Computed values

Compound, Symmetry, Case, Theory, Change in distance of the outermost Na atoms from the slab midplane on relaxation [Å]
Co1 Na6 Se4(11-20) slab, "P63mc, #186", "terminated by Na (out of NaSe), with Se (out of NaSe) and Na beneath", DFT-r2SCAN, -0.11